Q: What does r²SCAN give for BiGe$_4$InSb$_2$Te$_{10}$ (Pm, #6) (remark: doubtful: it includes the strain energy of another functional's geometry)?
A: The excess enthalpy over a mechanical mixture of Cm Ge$_2$BiSbTe$_5$ and Cm Ge$_2$InSbTe$_5$ is 2.568 meV/atom.